gaseous Ru(acac)2, acac: acetylacetonato; PBE0-D3(BJ); dipole moment 0.01 D; highest occupied molecular orbital eigenvalue, ε_HOMO -5.18 eV; calculated HOMO-LUMO separation 3.28 eV; E_ZPVE 594.2 kJ/mol; standard molar entropy at 298 K 553 J/(mol K); harmonic IR peak position of the most intense band 1577 cm⁻¹
free pair of neutral copper and osmium atoms, positive sign corresponds to δ+ on Os, lowest electronic state obtained; scalar-relativistic r2SCAN; electric dipole moment μ(r = 0.8 Å) 0.91 D; electric dipole moment μ(r = 0.9 Å) 0.93 D; electric dipole moment μ(r = 1 Å) 0.86 D; electric dipole moment μ(r = 1.1 Å) 0.73 D; electric dipole moment μ(r = 1.2 Å) 1.95 D; electric dipole moment μ(r = 1.3 Å) 1.49 D
gaseous Ir(Me-amd)(chd), Me-amd: N,N'-dimethylacetamidinato, chd: 1,3-cyclohexadiene; PBE0-D3(BJ); dipole moment 2.39 D; highest occupied molecular orbital eigenvalue, ε_HOMO -5.16 eV; calculated HOMO-LUMO separation 4.41 eV; E_ZPVE 673.4 kJ/mol; standard molar entropy at 298 K 510 J/(mol K); harmonic IR peak position of the most intense band 2993 cm⁻¹
gaseous W(C2H4)(CO)5, name: pentacarbonyl(ethylene)tungsten; ωB97M-V without VV10//ωB97X-D3(BJ); dipole moment 2.33 D
gaseous Co(iPr-amd)2, from the crystal with space group C2/c, 2 formula units per primitive cell, an ordered model of a disordered crystal; rev-vdW-DF2; dipole moment 0.16 D; lowest vibrational frequency in the harmonic approximation 17 cm⁻¹; average cobalt–nitrogen bond length 1.998 Å
gaseous SnCl2(OMe), name: dichloro(methoxo)tin; ωB97M-V without VV10//ωB97X-D3(BJ); dipole moment 2.65 D
gaseous MoF2Cl3; PBE0-D3(BJ); dipole moment 0.23 D; highest occupied molecular orbital eigenvalue, ε_HOMO -7.99 eV; calculated HOMO-LUMO separation 2.87 eV; E_ZPVE 23.2 kJ/mol; standard molar entropy at 298 K 387 J/(mol K); harmonic IR peak position of the most intense band 413 cm⁻¹
gaseous SnPh4; PBE0-D3(BJ); dipole moment 0.01 D; highest occupied molecular orbital eigenvalue, ε_HOMO -7.12 eV; calculated HOMO-LUMO separation 6.47 eV; E_ZPVE 951.4 kJ/mol; standard molar entropy at 298 K 655 J/(mol K); harmonic IR peak position of the most intense band 723 cm⁻¹
gaseous SiH2BrCl; ωB97X-D3(BJ); dipole moment 1.20 D
gaseous Mg(NH2)2; PBE0-D3(BJ); dipole moment 0.01 D; highest occupied molecular orbital eigenvalue, ε_HOMO -6.28 eV; calculated HOMO-LUMO separation 5.32 eV; E_ZPVE 125.9 kJ/mol; standard molar entropy at 298 K 295 J/(mol K); harmonic IR peak position of the most intense band 287 cm⁻¹
gaseous MgClI, name: chloroiodomagnesium; ωB97M-V without VV10//ωB97X-D3(BJ); dipole moment 0.49 D
gaseous W(CH3CH(CH3)O)F5; ωB97X-D3(BJ); dipole moment 5.52 D